Computed values

Crystal & Symmetry & Method & Polar well depth [meV atom⁻¹] & Ferroelectric switching barrier [meV atom⁻¹] \\
\hline
Sr$_{3}$Pb$_{2}$Ti$_{6}$SnO$_{18}$ & Cm & r2SCAN, an upper bound & 27.5 & 27.5 \\